First-principles data

At the DFT-LDA level, the (11-20) surface plane of intermetallic IrCo in R-3m, #166 (7.8 Å thick layer) shows a γ<sub>surf</sub> of 3.3 J m-2.

According to DFT (PBE), the (100) surface of HInO2 in Pmn21 (11.7 Å film) has a γ<sub>surf</sub> of 1.1 J m-2.

At the DFT (PBE) level, the (010) surface plane of BiSb<sub>3</sub>Se<sub>2</sub>Te<sub>4</sub> in Cm, #8 (6.3 Å thick layer) shows a γ<sub>surf</sub> of 0.3 J m-2.

At the DFT (PBEsol) level, the (11-20) surface plane of La<sub>2</sub>SbBi in R-3m, #166 (4.6 Å thick layer) shows a γ<sub>surf</sub> of 0.9 J m-2.

At the SevenNet-l3i5 (machine-learned potential) level, the (0001) surface of Mo3TlTe3 in P63/m (9.2 Å film) shows a γ<sub>surf</sub> of 0.6 J m-2.

At the PBEsol+D3 level, the (11-20) surface plane of Al<sub>2</sub>InBP<sub>4</sub> in P3m1, #156 (5.6 Å thick layer) (remark: doubtful: it includes the strain energy of another functional's geometry) shows a γ<sub>surf</sub> of 0.8 J m-2.

According to MACE-MPA-0 (machine-learned potential), the (11-20) surface plane of intermetallic CoNiCu in P3m1, #156 (3.7 Å thick layer) has a γ<sub>surf</sub> of 2.1 J m-2.

According to PBE+D3(BJ), the (010) surface plane of strontium arsenide (Sr<sub>3</sub>As<sub>4</sub>) in Fdd2, #43 (8.9 Å thick layer) (remark: doubtful: it includes the strain energy of another functional's geometry) has a γ<sub>surf</sub> of 0.7 J m-2.